formula & symmetry & system & method & remark & result \\
\hline
NbPdSi & P63/mmc & - & HSE06 hybrid DFT & - & formation energy per atom -0.6 eV atom⁻¹ \\
chalcopyrite CuBSe2 & I-42d & -3% biaxial strain in the (100) plane & HSE06 hybrid DFT & - & average volume per atom 16 Å^3/atom \\
MgLa2SiO6 & C2/m & - & rVV10 & - & computed minimum direct band gap 3.892 eV \\
ZnV2Ga4 & I4/mmm & - & AM05 & - & average DOS within approximately ±0.2 eV of the Fermi level 0.485 states/eV per atom \\
Ag2HgGeTe4 & I-4 & (001) plane strained biaxially by -0.75% & DFT-LDA & - & strain energy 0.493 meV atom⁻¹; direction-averaged in-plane stress σip (positive for tension) -0.339 GPa \\
NaInS2 & R3m & - & PET-MAD-S 1.6 (machine-learned potential) & - & C44 12.59 GPa; Poisson's ratio (Voigt–Reuss–Hill average) 0.305; polycrystalline longitudinal elastic wave velocity vl 4.583 km s⁻¹; transverse acoustic velocity vT in polycrystalline form 2.429 km s⁻¹; Debye temperature from elastic wave velocities 291.1 K \\
NbRuMo4 & Cmm2 & - & DFT (PBEsol) & without LO-TO splitting & ω_max(Γ) 258 1/cm \\
SrCaMn4Ge4 & Cmmm & - & DFT (PBEsol) & without LO-TO splitting & ω_max(Γ) 291 1/cm \\
CsRbBi2F8 & C2 & - & r2SCAN meta-GGA & - & formation energy per atom -2.7 eV atom⁻¹ \\
HfTi2FeOs2Al6 & Imm2 & - & r2SCAN meta-GGA & - & mean Fe–neighbor distance (14 nearest neighbors) 2.830 Å \\
Sr2WCO6 & P-1 & - & HSE06 hybrid DFT & - & compression modulus 140 GPa \\
LaNi2In & R-3m & - & MS-PBEl & - & formation energy per atom -0.4 eV atom⁻¹ \\
Ga2B4N3P3 & C222 & lattice parameters set to Al2B4N3P3 values & r2SCAN meta-GGA & - & mean distance to the closest neighbouring atom 1.762 Å; avg. NN distance at the Ga site (2 neighbors) 2.045 Å \\
MnCuFe2Pt2Ni6 & I4mm & - & BEEF-vdW & doubtful: it includes the strain energy of another functional's geometry & formation energy per atom 0.0 eV atom⁻¹ \\
Pb2CdSeS2 & C2/c & - & r2SCAN meta-GGA & doubtful & CBM effective mass 0.20 mₑ \\
Ta2CrRu & P4/mmm & - & DFT (PBEsol) & - & C13 161.7 GPa; C33 465.4 GPa; C44 80.66 GPa; Poisson's ratio (Voigt–Reuss–Hill average) 0.323; polycrystalline longitudinal elastic wave velocity vl 5.289 km s⁻¹; transverse acoustic velocity vT in polycrystalline form 2.706 km s⁻¹ \\
CaMgAu2 & P4/mmm & - & r2SCAN meta-GGA & - & average DOS within approximately ±0.2 eV of the Fermi level 0.391 states/eV per atom; average Fermi velocity 8.385 10⁵ m/s; direction-averaged ωp 7.131 eV; in-plane Drude plasma frequency 7.100 eV; bare c-axis plasma frequency ωp,c 7.192 eV; ρ0λ averaged over transport directions 10.13 10⁻¹⁶ Ω m² \\
Ca2PtAu3 & R-3m & - & PET-OMat-S (machine-learned potential) & - & G_Hill 25.54 GPa; Young's modulus (Voigt–Reuss–Hill average) 70.12 GPa; C11 118.0 GPa; C12 78.58 GPa; C13 71.15 GPa; C33 153.5 GPa \\
K2NiF4-type Rb2ZnF4 & - & - & HSEsol & - & computed minimum direct band gap 7.755 eV \\
TiGeO4 & Pmc21 & - & GW (G0W0@r²SCAN) & - & computed electronic band gap 5.2 eV \\
Pd3Si2 & R-3m & +1.2% biaxial strain in the (0001) plane & TM & - & average volume per atom 14 Å^3/atom \\
BeZnSeTe & R3m & - & HSE06 hybrid DFT & - & formation energy per atom -0.7 eV atom⁻¹ \\
SnTe3 & P4/mmm & - & vdW-DF3-opt1 & - & average volume per atom 32 Å^3/atom \\
Mg8SeSTe6 & Pm & uniaxially strained by +1% along [010] & HSE06 hybrid DFT & - & lowest zone-center optical phonon frequency (negative if imaginary) 44.18 1/cm \\
W3MoRh2 & Fmm2 & - & PET-MAD-S 1.6 (machine-learned potential) & - & formation energy per atom 0.1 eV atom⁻¹ \\
Sr3PdAs4 & Immm & - & MACE-MPA-0 (machine-learned potential) & without LO-TO splitting & ω_max(Γ) 207 1/cm \\
Li2LaLuTe4 & P2/m & - & DFT (PBEsol) & - & compression modulus 35 GPa \\
HfSiO4 & P63mc & lattice parameters set to TiSiO4 values & DFT (PBEsol) & - & lowest zone-center optical phonon frequency (negative if imaginary) -211.2 1/cm \\
Sr2Ru2NiIrAs4 & C222 & -3.6% biaxial strain in the (010) plane & rev-vdW-DF2 & - & average DOS within approximately ±0.2 eV of the Fermi level 0.490 states/eV per atom; strain energy 21.39 meV atom⁻¹; direction-averaged in-plane stress σip (positive for tension) -5.240 GPa \\
Y6Ge3Se2S & C2/m & - & DFT-LDA & - & average DOS within approximately ±0.4 eV of the Fermi level 0.289 states/eV per atom \\
Ba2AgAsO6 & I4/m & - & DFT (PBEsol) & without LO-TO splitting & ω_max(Γ) 640 1/cm \\
KRhSe2 & R3m & (0001) plane strained biaxially by +1.5% & DFT (PBEsol) & - & average volume per atom 23 Å^3/atom \\